DFT results

TASK run on HfZrTi2Se8, sheet, -0.5% uniaxial strain in its plane, at right angles to a shortest lattice vector finished: electron affinity (EA) = 5.20 eV
HSE06 run on MgSn5S6 (C2/m) finished: calculated lowest direct band-gap energy E_dir = 0.720 eV
PET-OMat-S (machine-learned potential) run on NaSbTe2 (R3m) finished: elastic stiffness c44 = 7.13 GPa, Poisson's ratio (Voigt–Reuss–Hill average) = 0.327, vL (polycrystal) = 2.995 km s⁻¹, transverse elastic wave velocity in the polycrystal = 1.519 km s⁻¹, θD from elastic constants = 158.2 K
PBEsol run on CsY2TlTe4 (P-6m2), +1.2% biaxial strain in the (0001) plane finished: average volume per atom = 35.7 A^3/atom